DFT results

Mg2CdSn2Te5 in R3m by DFT (LDA) -> formation enthalpy -0.4 eV per atom
ReAlSi in I4mm by WC -> formation enthalpy -0.5 eV per atom
La2Ni3Ge in P-6m2 by DFT-r2SCAN -> formation enthalpy -0.5 eV per atom
CaGe2O5 in P-1 by SevenNet-l3i5+D3(BJ) (machine-learned potential) -> formation enthalpy -2.2 eV per atom
CrGaS3 in Cmc2_1 by optPBE-vdW -> formation enthalpy -0.8 eV per atom
Sr2ZrSnO6 in Pm by r²SCAN+rVV10 -> formation enthalpy -2.9 eV per atom
LaZrPd2Ge2 in P-3m1 by optPBE-vdW -> formation enthalpy -0.9 eV per atom
Ag2TlBSe4 in I-4 by WC (remark: doubtful: it includes the strain energy of another functional's geometry) -> formation enthalpy -0.1 eV per atom
ordered AlTlS0.5Se1.5 in P3m1 by MS2 (remark: doubtful: it includes the strain energy of another functional's geometry) -> formation enthalpy -0.7 eV per atom
V4Ir6AlIn in I4/mmm by AM05 -> formation enthalpy -0.5 eV per atom
NaTlO in R-3m by MACE-MPA-0+D3(BJ) (machine-learned potential) -> formation enthalpy -1.1 eV per atom
Zr4InGeN2 in P-6m2 by rVV10 -> formation enthalpy -1.1 eV per atom
TaWCu2 in Pm by OFR2 -> formation enthalpy 0.2 eV per atom
NiAlH6 in R-3 by PET-OMat-S (machine-learned potential) -> formation enthalpy 0.1 eV per atom
Ba2CaSe3 in P-3m1 by DFT-r2SCAN -> formation enthalpy -2.3 eV per atom
Cd2HgS3 in Imm2 by PET-OMAD-S (machine-learned potential) -> formation enthalpy -0.5 eV per atom
YTeBr in Pmmn by rVV10 -> formation enthalpy -1.7 eV per atom
ZnPdCuSn in I-4m2 by DFT-PBEsol -> formation enthalpy -0.2 eV per atom
SrAl2B2O7 in R32 by DFT-PBEsol -> formation enthalpy -2.9 eV per atom
Sr3In4 in Immm by PET-OMAD-S (machine-learned potential) -> formation enthalpy -0.5 eV per atom
Hg3PbS3Te in Pmn2_1 by DFT-HSE06 -> formation enthalpy -0.3 eV per atom
ZrV4W in F-43m by MACE-MPA-0 (machine-learned potential) -> formation enthalpy 0.0 eV per atom
NbMoN in P4/nmm by DFT-r2SCAN -> formation enthalpy -0.9 eV per atom
Zr2ZnIn in Cmmm by RPA@r²SCAN -> formation enthalpy -0.3 eV per atom